Within r2SCAN on HSE06 geometries, Co_Al in 2H-AlN (charge -1, spin 3/2, about C3v symmetry, nucleus: Al with 4 N at 1.84 to 1.91 Å, 3.11 Å from the atom with the most spin, mean of 6 alike) (remark: the isotropic part lacks core polarization) is found to have an isotropic ²⁷Al hyperfine coupling a of 1.22 MHz and an axial ²⁷Al hyperfine coupling b (A∥ = a + 2b) of 0.54 MHz.
Ga on Al's site next to interstitial Cu in alpha-Al2O3 [R-3c] (charge +3, spin 1, about C1 symmetry, nucleus: Al with 6 O at 1.80 to 1.99 Å and 1 Cu at 2.28 Å, 2.28 Å from the atom with the most spin) was studied in r2SCAN on HSE06 geometries (remark: the isotropic part lacks core polarization), where its isotropic ²⁷Al hyperfine coupling a equals -4.80 MHz and its axial ²⁷Al hyperfine coupling b (A∥ = a + 2b) equals 0.66 MHz.
Al on Sn's site next to Ta on Sn's site in rutile SnO2 [P42/mnm] (charge +1, spin 1/2, about Cs symmetry, nucleus: Al with 6 O at 1.91 to 2.11 Å, part of the defect, 2.03 Å from the atom with the most spin) was studied in r2SCAN on HSE06 geometries (remark: the isotropic part lacks core polarization), where its isotropic ²⁷Al hyperfine coupling a equals -17.0 MHz and its axial ²⁷Al hyperfine coupling b (A∥ = a + 2b) equals 0.64 MHz.
The (B_Mg + Al_Mg) complex in rock-salt MgO (charge +1, spin 1/2, about Cs symmetry, nucleus: Al with 6 O at 1.91 to 2.07 Å, part of the defect, 3.5 Å from the atom with the most spin) was studied in r2SCAN on HSE06 geometries (remark: the isotropic part lacks core polarization), where its isotropic ²⁷Al hyperfine coupling a equals -0.38 MHz and its axial ²⁷Al hyperfine coupling b (A∥ = a + 2b) equals 0.52 MHz.
Within HSE06, Al on Si's site next to Cl on C's site in 4H-SiC [P63mc] (4H polytype, charge -1, spin 1/2, on the hexagonal site of C and the quasi-cubic site of Si, about C1 symmetry, nucleus: Al with 3 C at 1.92 to 1.93 Å and 1 Cl at 2.25 Å, part of the defect, 3.8 Å from the atom with the most spin) (remark: the isotropic part lacks core polarization) is found to have an isotropic ²⁷Al hyperfine coupling a of 0.24 MHz and an axial ²⁷Al hyperfine coupling b (A∥ = a + 2b) of 0.16 MHz.
The (N_B + Al_B) complex in h-BN [P63/mmc] (at the measured lattice, charge -1, spin 1/2, about C1 symmetry, nucleus: Al with 3 N at 1.80 Å, part of the defect, 2.41 Å from the atom with the most spin) was studied in r2SCAN on HSE06 geometries (remark: this charge is never the stable one; a lower, rearranged state exists; the isotropic part lacks core polarization), where its isotropic ²⁷Al hyperfine coupling a equals 413 MHz and its axial ²⁷Al hyperfine coupling b (A∥ = a + 2b) equals 28.7 MHz.
Within DD-PBE0 on HSE06 geometries, Al on La's site next to Y on La's site in hexagonal La2O3 [P-3m1] (charge +1, spin 1/2, about C1 symmetry, nucleus: Al with 4 O at 1.80 to 1.81 Å, part of the defect, 3.58 Å from the atom with the most spin) (remark: a lower, rearranged state exists; the isotropic part lacks core polarization) is found to have an isotropic ²⁷Al hyperfine coupling a of -0.48 MHz and an axial ²⁷Al hyperfine coupling b (A∥ = a + 2b) of 0.38 MHz.
Within r2SCAN on HSE06 geometries, the (Fe_Ga + Al_Ga) complex in monoclinic Ga2O3 (charge 0, spin 5/2, on the Ga site with 6 O at a mean 2.00 Å and the Ga site with 6 O at a mean 2.00 Å, about C1 symmetry, nucleus: Al with 6 O at 1.89 to 2.00 Å, part of the defect, 3.03 Å from the atom with the most spin) (remark: the isotropic part lacks core polarization) is found to have an isotropic ²⁷Al hyperfine coupling a of 1.26 MHz and an axial ²⁷Al hyperfine coupling b (A∥ = a + 2b) of 0.73 MHz.
Within PBEsol on HSE06 geometries, the (Ti_Hf + Al_Si) complex in zircon-type HfSiO4 (charge 0, spin 1/2, about Cs symmetry, nucleus: Al with 4 O at 1.70 to 1.83 Å, part of the defect, 1.83 Å from the atom with the most spin) (remark: the isotropic part lacks core polarization) is found to have an isotropic ²⁷Al hyperfine coupling a of -18.3 MHz and an axial ²⁷Al hyperfine coupling b (A∥ = a + 2b) of 0.90 MHz.
Within r2SCAN on HSE06 geometries, Al on Hf's site next to Y on Hf's site in HfZrO4 [Pc] (polar orthorhombic phase, Hf and Zr in alternate (001) planes, charge -1, spin 1/2, about C1 symmetry, nucleus: Al with 6 O at 1.90 to 2.01 Å, part of the defect, 1.9 Å from the atom with the most spin) (remark: this charge is never the stable one; the isotropic part lacks core polarization) is found to have an isotropic ²⁷Al hyperfine coupling a of -27.5 MHz and an axial ²⁷Al hyperfine coupling b (A∥ = a + 2b) of 0.78 MHz.